Computed values

LiTlMnCl6 (P312) was studied in r2SCAN+U+rVV10, where its magnitude of the Cl quadrupole coupling constant equals 30.7 MHz and its highest-frequency Cl NQR line equals 16.0 MHz.